Computed values

DFT (PBE) run on NaReO4 (C2/c, #15), neutral hydrogen interstitial, 24-site supercell finished: M_tot per cell = 1 μB, maximum local spin moment = 0.672 μB
DFT (PBE) run on perovskite CaMnO3 (Pnma, #62), substitutional nitrogen impurity at the oxygen site (5-fold site), x_N = 8.33% (remark: not the ground state) finished: M_tot per cell = 11 μB, maximum local spin moment = 2.699 μB
mBJ run on Ge3SiO8 (C2, #5), substitutional indium impurity at the germanium site (site 2 of 2), 1 out of 6 finished: M_tot per cell = 1 μB, maximum local spin moment = 0.478 μB
r2SCAN meta-GGA run on ScSbSeTe2, neutral antisite tellurium on the antimony sublattice in a sheet, 35-site supercell finished: M_tot per cell = 1 μB, maximum local spin moment = 0.202 μB
DFT-LDA run on CdZnS2 (P3m1, #156), neutral vacant zinc site, 36-site supercell (remark: doubtful: the moment doesn't fit the electron count, so bands are partly filled on this k-mesh) finished: M_tot per cell = 0.822 μB, maximum local spin moment = 0.160 μB
DFT (PBE) run on Al2PAs (P3m1), neutral As vacancy, 36-atom cell (remark: doubtful: the moment doesn't fit the electron count, so bands are partly filled on this k-mesh) finished: M_tot per cell = 0.566 μB, maximum local spin moment = 0.033 μB
DFT (PBE) run on Ge3Si3N8 (P-6), neutral N vacancy (next to 3 Si), 28-atom cell (remark: doubtful) finished: M_tot per cell = 1 μB
PBEsol+U run on Cr2F5 (C2/c), neutral Cu interstitial, 28-atom cell finished: M_tot per cell = 29 μB, maximum local spin moment = 3.788 μB
WC run on LaYAl2O6 (Imm2, #44), neutral vacant yttrium site, 40-site supercell finished: M_tot per cell = 2.998 μB, maximum local spin moment = 0.367 μB
DFT (PBE) run on HfZrSi2O8 (I-4m2, #119), substitutional antimony impurity at the silicon site (site 1 of 2), 1 out of 6 (remark: doubtful) finished: M_tot per cell = 0.375 μB, maximum local spin moment = 0.110 μB
DFT (PBE) run on SnSe2O6 (Pa-3, #205), substitutional aluminum impurity at the tin site, 1 out of 4 finished: M_tot per cell = 0.999 μB, maximum local spin moment = 0.075 μB
DFT (PBE) run on Cs2RbTaO8 (I-42m, #121), substitutional nitrogen impurity at the oxygen site (7-fold site), 1 out of 16 finished: M_tot per cell = 1 μB, maximum local spin moment = 0.743 μB
HSE06 hybrid DFT run on Al4PAs3 (Pmm2), neutral Al-on-P antisite, under -2.4% of biaxial strain in the (001) plane, 32-atom cell (remark: doubtful) finished: M_tot per cell = 0.001 μB
r2SCAN meta-GGA run on alpha-cristobalite-like CO2 (P41212), neutral C vacancy, 24-atom cell finished: M_tot per cell = 4 μB, maximum local spin moment = 0.705 μB
DFT (PBEsol) run on In6AlP2As5 (P1, #1), neutral vacant indium site (site 6 of 6), 28-site supercell (remark: doubtful) finished: M_tot per cell = 0.438 μB, maximum local spin moment = 0.110 μB
r2SCAN meta-GGA run on GaAl3B2N6 (Cm, #8), substitutional lead impurity at the aluminum site (site 3 of 3), 1 out of 9 finished: M_tot per cell = 1 μB, maximum local spin moment = 0.222 μB
r2SCAN meta-GGA run on SnSi6C7 (R3m, #160), substitutional boron impurity at the carbon site (site 2 of 7), x_B = 4.76% (remark: doubtful) finished: M_tot per cell = 0.120 μB, maximum local spin moment = 0.024 μB
rev-vdW-DF2 run on 2H graphite (C), substitutional lithium atom (site 1 of 2), x_Li = 3.57% (remark: doubtful: the cell's symmetry or starting geometry may have kept it from a lower structure) finished: M_tot per cell = 3 μB, maximum local spin moment = 0.417 μB
vdW-DF2 run on SbPO4 (P21/m, #11), substitutional tin impurity at the phosphorus site, 1 out of 4 (remark: doubtful) finished: M_tot per cell = 0.111 μB, maximum local spin moment = 0.031 μB
PBE+D3(BJ) run on wurtzite MgTe (P63mc), neutral Li interstitial, 36-atom cell (remark: doubtful) finished: M_tot per cell = 0.499 μB, maximum local spin moment = 0.097 μB
DFT-LDA run on NiBrI (R3m, #160), substitutional tellurium impurity at the iodine site, 1 out of 8 (remark: doubtful: the moment doesn't fit the electron count, so bands are partly filled on this k-mesh) finished: M_tot per cell = 0.780 μB, maximum local spin moment = 1.163 μB
DFT (PBE) run on KNaBr2F8 (I422, #97), neutral interstitial bromine, 24-site supercell finished: M_tot per cell = 1 μB, maximum local spin moment = 0.338 μB
DFT (PBE) run on rokühnite (H4FeO2Cl2), neutral vacant chlorine site, 36-site supercell finished: M_tot per cell = 15 μB, maximum local spin moment = 3.199 μB
DFT (PBEsol) run on ZrO2 (P42/nmc, #137), neutral vacant zirconium site, 48-site supercell finished: M_tot per cell = 4 μB, maximum local spin moment = 0.571 μB
DFT (PBEsol) run on Al7AsSb6 (R3m, #160), neutral vacant aluminum site (site 3 of 7), 42-site supercell (remark: doubtful: it relaxed to a cell whose proportions differ from the given one's by over 8%) finished: M_tot per cell = 1 μB, maximum local spin moment = 0.091 μB
DFT-LDA run on ScHO2 (Cmc21, #36), substitutional nitrogen impurity at the oxygen site (3-fold site), x_N = 12.5% finished: M_tot per cell = 1 μB, maximum local spin moment = 0.725 μB
DFT (PBEsol) run on GaBAsSb (R3m), neutral As vacancy, 28-atom cell (remark: doubtful) finished: M_tot per cell = 0.481 μB, maximum local spin moment = 0.062 μB
DFT (PBE) run on GeSi2 (P-1, #2), neutral vacant silicon site (site 3 of 4), 24-site supercell (remark: doubtful) finished: M_tot per cell = 0.103 μB, maximum local spin moment = 0.015 μB
DFT (PBE) run on SiC (P3m1, #156), substitutional molybdenum impurity at the silicon site (site 2 of 5), 1 out of 20 (remark: doubtful: the moment doesn't fit the electron count, so bands are partly filled on this k-mesh) finished: M_tot per cell = 0.876 μB, maximum local spin moment = 0.679 μB
PBE+D3(BJ) run on demicheleite-(Cl) (BiSCl) (Pnma, #62), neutral antisite sulfur on the chlorine sublattice, 24-site supercell finished: M_tot per cell = 1 μB, maximum local spin moment = 0.534 μB
r2SCAN meta-GGA run on In2ScN3 (Cmc21, #36), neutral vacant nitrogen site (site 1 of 3), 24-site supercell (remark: doubtful: the moment doesn't fit the electron count, so bands are partly filled on this k-mesh) finished: M_tot per cell = 0.889 μB, maximum local spin moment = 0.067 μB
WC run on HfZrTi2O8 (C222, #21), neutral vacant titanium site, 36-site supercell finished: M_tot per cell = 2 μB, maximum local spin moment = 0.898 μB